Simulation summary

r2SCAN+D3(BJ) run on WMoS2Se2 in P-6m2, Te atom occupying a Se lattice site (Te_Se), 1 of 8 replaced finished: unit-cell edge length a = 3.246 Å, length of lattice vector c = 12.80 Å, ⟨dNN⟩ (dopant site, 3-fold coordination) = 2.693 Å, atomic volume change ΔΩ/Ω0 = 1.686 %
PBEsol run on CoMnCTe in Pmn21 finished: unit-cell edge length a = 2.944 Å, b-axis lattice constant = 6.787 Å, length of lattice vector c = 5.445 Å
PBEsol run on Ge3Si3N8 in Pm, Al atom occupying a Ge lattice site (Al_Ge) (site 2 of 3), 1 of 6 replaced finished: unit-cell edge length a = 7.845 Å, b-axis lattice constant = 2.990 Å, length of lattice vector c = 7.846 Å, ⟨dNN⟩ (dopant site, 4-fold coordination) = 1.829 Å, atomic volume change ΔΩ/Ω0 = 0.332 %
r2SCAN+D3(BJ) run on NbW2MoSe8 in P-6m2, Bi atom occupying a W lattice site (Bi_W), Bi doping level: 12.5% finished: unit-cell edge length a = 3.391 Å, length of lattice vector c = 25.78 Å, ⟨dNN⟩ (dopant site, 6-fold coordination) = 2.743 Å, atomic volume change ΔΩ/Ω0 = 2.547 %